RhPt₂Zn (space group #139) by optPBE-vdW -> net moment 0.1 μB/atom
CoPd₂ (space group #139), (001) slab, slab thickness = 11.1 Å by r2SCAN+rVV10 -> net moment 0.9 μB/atom
Ru₂PtGa₃, (010)-oriented film, roughly 13 Å in thickness, a {110} face of the cubic parent, outermost ruthenium substituted with iron by DFT (PBEsol) -> net moment 0.4 μB/atom
NpP (space group #221) by DFT (r2SCAN) -> net moment 2.0 μB/atom
SrV₃O₈ (space group #12), (100) slab, slab thickness = 12.9 Å by DFT (r2SCAN) -> net moment 0.1 μB/atom
FeCo₆Ni₂ (space group #71), (010) slab, slab thickness = 11.0 Å by DFT (PBEsol) -> net moment 1.6 μB/atom
FeCo₄Pt (space group #191), (101̄0) slab, slab thickness = 13.8 Å by DFT (r2SCAN) -> net moment 1.8 μB/atom
RuCo2Al (space group Fm-3m) by DFT-LDA -> net moment 0.9 μB/atom
MnGaB (space group #65), (100) slab, slab thickness = 8.4 Å by DFT (r2SCAN) -> net moment 0.7 μB/atom
Fe₂Ir₅Ni₂, (001)-oriented film, film thickness ~11 Å, plane indexed on the ordered lattice, Cu replacing the outermost Fe atoms by DFT (r2SCAN) -> net moment 0.4 μB/atom
TiP (space group #109) by SOGGA -> net moment 0.2 μB/atom
Fe₅O₈, (110)-oriented film, ~10 Å thick by hybrid DFT (HSE06) -> net moment 1.2 μB/atom